Simulation summary

r²SCAN gives the (011) face of Mn<sub>5</sub>V<sub>3</sub>Ti<sub>4</sub> (Amm2) a surface energy σ of 2.25 J/m².